First-principles data

According to B2GP-PLYP-D3(BJ)//ωB97X-D3(BJ), gaseous TaI3 (name: tantalum triiodide) (remark: not checked against measurements; a ground state's spin is unsure) has an IE_v of 6.83 eV, an AIE of 6.78 eV and an EA_ad of 1.81 eV.
At the ωB97M-V//ωB97X-D3(BJ) level, gaseous GeMe2(tBu) (name: (tert-butyl)dimethylgermanium) (remark: not checked against measurements) shows an IE_v of 7.03 eV, an AIE of 6.09 eV, an electron affinity at the fixed neutral geometry of 0.62 eV, an EA_ad of 1.34 eV and an anion VDE of 1.82 eV.
According to PBE0-D3(BJ)//ωB97X-D3(BJ), gaseous SiMe3(OiPr) (name: isopropoxytrimethylsilane) (remark: not checked against measurements) has an IE_v of 9.22 eV and an AIE of 8.88 eV.
According to ωB97M-V//ωB97X-D3(BJ), gaseous Si(CF3)Cl3 (name: trichloro(trifluoromethyl)silane) (remark: not checked against measurements) has an IE_v of 12.01 eV, an AIE of 10.84 eV and an anion VDE of 2.90 eV.
At the CCSD(T)//ωB97X-D3(BJ) level, gaseous SiMeF3 (name: trifluoro(methyl)silane) (remark: not checked against measurements) shows an IE_v of 13.26 eV and an AIE of 11.73 eV.
At the ωB97M-V//ωB97X-D3(BJ) level, gaseous MoO2MeCl (name: chloro(methyl)dioxomolybdenum) (remark: not checked against measurements) shows an IE_v of 11.48 eV, a first adiabatic ionization energy (cation relaxes to a rearranged structure) of 9.28 eV, an electron affinity at the fixed neutral geometry of 1.65 eV, an EA_ad of 2.29 eV and an anion VDE of 2.77 eV.
According to ωB97M-V//ωB97X-D3(BJ), gaseous TiF3(OH) (name: trifluoro(hydroxo)titanium) (remark: not checked against measurements) has an IE_v of 13.12 eV, an AIE of 12.06 eV, an electron affinity at the fixed neutral geometry of 0.36 eV, an EA_ad of 1.37 eV and an anion VDE of 2.33 eV.
According to ωB97M-V//ωB97X-D3(BJ), gaseous Ru(acac)2 (name: bis(acetylacetonato)ruthenium) (remark: not checked against measurements) has an IE_v of 6.85 eV, an AIE of 6.55 eV, an electron affinity at the fixed neutral geometry of 0.90 eV, an EA_ad of 0.97 eV and an anion VDE of 0.96 eV.